First-principles data

Crystal & Space group & Case & measured & Method & Result \\
\hline
tetragonal perovskite BaTiO$_{3}$ & - & - & density = 6000 kg/m³ (tetragonal) & r2SCAN & mass density 5.97 g/cc; energy relative to competing phases -39 meV atom⁻¹; cohesive energy (E$_{coh}$) 6.46 eV per atom \\
Mn$_{3}$Ni$_{4}$Ge & P4/mmm & - & - & r2SCAN & mass density 7.98 g/cc; energy relative to competing phases 43 meV atom⁻¹; cohesive energy (E$_{coh}$) 4.29 eV per atom; D(E$_{F}$) 0.35 per eV per atom \\
ZnFeInO$_{4}$ & R3m & - & - & r2SCAN+U & mass density 6.00 g/cc; energy relative to competing phases 10 meV atom⁻¹ \\
Hf$_{3}$MnRuAlO & F$\bar{4}$3m & - & - & r2SCAN & mass density 11.35 g/cc; energy relative to competing phases 57 meV atom⁻¹; cohesive energy (E$_{coh}$) 6.19 eV per atom; D(E$_{F}$) 0.56 per eV per atom \\
Ca$_{2}$Cu$_{2}$O$_{5}$ & Pna2$_{1}$ & - & - & r2SCAN & mass density 4.12 g/cc; cohesive energy (E$_{coh}$) 4.78 eV per atom \\
Sn$_{5}$Si & P6$_{3}$/mcm & - & - & r2SCAN & mass density 5.33 g/cc; energy relative to competing phases 55 meV atom⁻¹; cohesive energy (E$_{coh}$) 3.44 eV per atom; D(E$_{F}$) 0.01 per eV per atom \\
CoHfSnO$_{6}$ & P4$_{2}$nm & - & - & r2SCAN+U+rVV10 & mass density 7.57 g/cc; energy relative to competing phases 166 meV atom⁻¹ \\
CsCe(BO$_{3}$)(CO$_{3}$) & Cc & - & - & r2SCAN+rVV10 & mass density 4.53 g/cc; energy relative to competing phases 35 meV atom⁻¹; cohesive energy (E$_{coh}$) 6.18 eV per atom \\
BaNi$_{2}$Al & Cmme & spin polarisation off & - & r2SCAN & mass density 4.68 g/cc; cohesive energy (E$_{coh}$) 4.07 eV per atom; D(E$_{F}$) 0.625 per eV per atom \\
Ni$_{2}$WO$_{5}$ & P$\bar{1}$ & - & - & r2SCAN+rVV10 & mass density 7.70 g/cc; energy relative to competing phases 42 meV atom⁻¹; cohesive energy (E$_{coh}$) 5.84 eV per atom \\
AlHfVO6 & Cm & - & - & r2SCAN & mass density 6.05 g/cc; energy relative to competing phases 75 meV atom⁻¹; cohesive energy (E$_{coh}$) 6.62 eV per atom \\
Ca$_{4}$P$_{2}$Se & Cc & - & - & r2SCAN & mass density 2.96 g/cc; energy relative to competing phases -8 meV atom⁻¹; cohesive energy (E$_{coh}$) 4.14 eV per atom \\
Mn$_{2}$Cu$_{2}$C & P$\bar{3}$m1 & - & - & r2SCAN & mass density 7.38 g/cc; cohesive energy (E$_{coh}$) 4.30 eV per atom; D(E$_{F}$) 0.426 per eV per atom \\
CuFeRu$_{2}$O$_{6}$ & C2/m & - & - & r2SCAN+U & mass density 6.31 g/cc; energy relative to competing phases 43 meV atom⁻¹; D(E$_{F}$) 0.17 per eV per atom \\
PdC & P$\bar{3}$ & - & - & r2SCAN+rVV10 & mass density 8.37 g/cc; energy relative to competing phases 78 meV atom⁻¹; cohesive energy (E$_{coh}$) 6.00 eV per atom; D(E$_{F}$) 0.60 per eV per atom \\
GeVO$_{4}$ & P$\bar{1}$ & - & - & r2SCAN+U & mass density 5.48 g/cc; energy relative to competing phases 44 meV atom⁻¹ \\
RbLu(SO$_{4}$)$_{2}$ & P2/c & - & - & r2SCAN & mass density 4.45 g/cc; energy relative to competing phases -19 meV atom⁻¹; cohesive energy (E$_{coh}$) 5.06 eV per atom \\
LaTa$_{5}$N$_{4}$ & Pmmm & - & - & r2SCAN & mass density 13.31 g/cc; energy relative to competing phases 142 meV atom⁻¹; cohesive energy (E$_{coh}$) 7.37 eV per atom; D(E$_{F}$) 0.47 per eV per atom \\
HoCCl$_{6}$ & P$\bar{1}$ & - & - & r2SCAN+rVV10 & mass density 3.39 g/cc; energy relative to competing phases 17 meV atom⁻¹ \\
ScAlO$_{3}$ perovskite & - & - & density = 4.28 g/cm³ (perovskite) & r2SCAN & mass density 4.29 g/cc; energy relative to competing phases 15 meV atom⁻¹; cohesive energy (E$_{coh}$) 6.80 eV per atom \\
ZnIn$_{2}$SnO$_{6}$ & Ibca & - & - & r2SCAN+rVV10 & mass density 6.90 g/cc; energy relative to competing phases 27 meV atom⁻¹; cohesive energy (E$_{coh}$) 4.60 eV per atom \\
tetragonal SnO & - & - & density = 6.4 g/cm³ (tetragonal, PbO (red) type, X-ray), cohesive energy = 837.1 kJ/mol (atomisation enthalpy at 298 K) & r2SCAN+rVV10 & mass density 6.52 g/cc; cohesive energy (E$_{coh}$) 4.58 eV per atom \\
CaCoCrVSe6 & P2/c & - & - & r2SCAN & mass density 4.99 g/cc; energy relative to competing phases 54 meV atom⁻¹; cohesive energy (E$_{coh}$) 3.99 eV per atom \\
Zr$_{2}$CrAg & P4/nmm & - & - & r2SCAN & mass density 7.41 g/cc; energy relative to competing phases 34 meV atom⁻¹; cohesive energy (E$_{coh}$) 4.47 eV per atom; D(E$_{F}$) 0.64 per eV per atom \\
Ru$_{3}$GaGe$_{2}$ & P4/mmm & - & - & r2SCAN & mass density 10.59 g/cc; energy relative to competing phases 8 meV atom⁻¹; cohesive energy (E$_{coh}$) 5.20 eV per atom; D(E$_{F}$) 0.26 per eV per atom \\
NaPb$_{2}$BiTeSe$_{3}$ & Pmmm & - & - & r2SCAN+rVV10 & mass density 7.34 g/cc; energy relative to competing phases 89 meV atom⁻¹; cohesive energy (E$_{coh}$) 3.19 eV per atom; D(E$_{F}$) 0.04 per eV per atom \\
InTiF$_{4}$ & C2/c & - & - & r2SCAN+U & mass density 4.33 g/cc; energy relative to competing phases -2 meV atom⁻¹ \\
BiScSnO$_{5}$ & Pna2$_{1}$ & - & - & r2SCAN+rVV10 & mass density 7.34 g/cc; energy relative to competing phases 13 meV atom⁻¹; cohesive energy (E$_{coh}$) 5.44 eV per atom \\
Ti$_{2}$V & P$\bar{3}$m1 & - & - & r2SCAN+D4 & mass density 4.93 g/cc; energy relative to competing phases 38 meV atom⁻¹; D(E$_{F}$) 0.75 per eV per atom \\
Zn$_{2}$O & P4$_{2}$/mmc & - & - & r2SCAN & mass density 5.45 g/cc; energy relative to competing phases 263 meV atom⁻¹; cohesive energy (E$_{coh}$) 2.76 eV per atom; D(E$_{F}$) 0.12 per eV per atom \\
WB6 & P-1 & - & - & r2SCAN & mass density 7.05 g/cc; energy relative to competing phases 80 meV atom⁻¹; cohesive energy (E$_{coh}$) 6.54 eV per atom; D(E$_{F}$) 0.07 per eV per atom \\
Ca3HfO5 & P21/c & - & - & r2SCAN & mass density 5.23 g/cc; energy relative to competing phases 36 meV atom⁻¹; cohesive energy (E$_{coh}$) 6.40 eV per atom \\